formula & case & functional & result \\
\hline
chalcopyrite-type zinc germanium phosphide & - & HSEsol+SOC & lowest optical phonon at the zone centre (negative if imaginary) 99.94 cm⁻¹ \\
zinc blende Si₀.₅Ge₀.₅ & +0.5% uniaxial strain along [110] & MACE-MPA-0 (machine-learned potential) & volume 21.8 Å³/atom \\